According to PBE, MgZn₄O₅ [Cm] has a shortest bond length from Zn to its first coordination sphere of 2.000 Å and a largest Zn–ligand distance in the first coordination shell of 2.011 Å.
At the PBE level, ZnV2O6 [C2] (remark: doubtful: this method may have relaxed the cell to another structure than the given one) shows a shortest bond length from Zn to its first coordination sphere of 1.947 Å and a largest Zn–ligand distance in the first coordination shell of 1.964 Å.
At the PBE level, BeZn₃Te₄ [Cm] shows a shortest bond length from Zn to its first coordination sphere of 2.647 Å and a largest Zn–ligand distance in the first coordination shell of 2.682 Å.
At the PBEsol level, zincospiroffite (Zn₂Te₃O₈) shows a shortest bond length from Zn to its first coordination sphere of 2.010 Å and a largest Zn–ligand distance in the first coordination shell of 2.154 Å.
According to PBEsol, ZnSiO₃ [C2/m] has a shortest bond length from Zn to its first coordination sphere of 1.898 Å and a largest Zn–ligand distance in the first coordination shell of 2.001 Å.
According to PBEsol, MgZn₆O₇ [C2/m] has a shortest bond length from Zn to its first coordination sphere of 2.126 Å and a largest Zn–ligand distance in the first coordination shell of 2.148 Å.
At the PBEsol level, Zr₄PtZn [C2/m] shows a shortest bond length from Zn to its first coordination sphere of 2.876 Å and a largest Zn–ligand distance in the first coordination shell of 2.883 Å.
At the PBE level, Li2Zn2GaSb [Pm] shows a shortest bond length from Zn to its first coordination sphere of 2.489 Å and a largest Zn–ligand distance in the first coordination shell of 3.032 Å.
According to PBE, ZnCdO2 [Cm] has a shortest bond length from Zn to its first coordination sphere of 1.973 Å and a largest Zn–ligand distance in the first coordination shell of 2.046 Å.
According to PBEsol, Na₂ZnHfO₄ [C2/m] has a shortest bond length from Zn to its first coordination sphere of 2.122 Å and a largest Zn–ligand distance in the first coordination shell of 2.275 Å.
According to LDA, CdZnV₂O₇ [C2] has a shortest bond length from Zn to its first coordination sphere of 2.038 Å and a largest Zn–ligand distance in the first coordination shell of 2.138 Å.
At the PBEsol level, CdZnMo2O8 [P2] shows a shortest bond length from Zn to its first coordination sphere of 2.007 Å and a largest Zn–ligand distance in the first coordination shell of 2.350 Å.
At the PBE level, Mg₆CdZnO₈ [C2/m] shows a shortest bond length from Zn to its first coordination sphere of 2.201 Å and a largest Zn–ligand distance in the first coordination shell of 2.260 Å.
According to PBEsol, MgCd₂ZnO₄ [Cm] has a shortest bond length from Zn to its first coordination sphere of 1.949 Å and a largest Zn–ligand distance in the first coordination shell of 2.041 Å.
According to r2SCAN, Mg3Zn5S8 [Pm] has a shortest bond length from Zn to its first coordination sphere of 2.327 Å and a largest Zn–ligand distance in the first coordination shell of 2.376 Å.
At the PBEsol level, Cd₃ZnSe₄ [Pm] shows a shortest bond length from Zn to its first coordination sphere of 2.452 Å and a largest Zn–ligand distance in the first coordination shell of 2.498 Å.
At the LDA level, CdZnW₂O₈ [P2] shows a shortest bond length from Zn to its first coordination sphere of 2.032 Å and a largest Zn–ligand distance in the first coordination shell of 2.231 Å.
According to PBE, MgZnO₂ [Cm] has a shortest bond length from Zn to its first coordination sphere of 1.990 Å and a largest Zn–ligand distance in the first coordination shell of 2.019 Å.
At the PBEsol level, NiZnGa4 [C2/m] shows a shortest bond length from Zn to its first coordination sphere of 2.554 Å and a largest Zn–ligand distance in the first coordination shell of 2.667 Å.
According to PBE, Cd₃ZnSSe₃ [Pm] has a shortest bond length from Zn to its first coordination sphere of 2.378 Å and a largest Zn–ligand distance in the first coordination shell of 2.547 Å.
At the PBE level, CdZn₃O₄ [Cm] shows a shortest bond length from Zn to its first coordination sphere of 1.976 Å and a largest Zn–ligand distance in the first coordination shell of 2.064 Å.
According to PBEsol, MgZn5O6 [Cm] has a shortest bond length from Zn to its first coordination sphere of 1.969 Å and a largest Zn–ligand distance in the first coordination shell of 1.989 Å.